DFT results

Formula  Space group  Theory  Shear modulus [GPa]  Young's modulus [GPa]  Poisson ratio  Density [g/cm³]  Hydrostatic bulk modulus [GPa]  Universal anisotropy index
RbAg2AuS2  C2/m  r²SCAN+rVV10  9.9  25.2  0.28  5.88  15.5  2.6
intermetallic Hf₂NbAu  P4/mmm  r²SCAN  36.5  101  0.38  13.8  143  3.9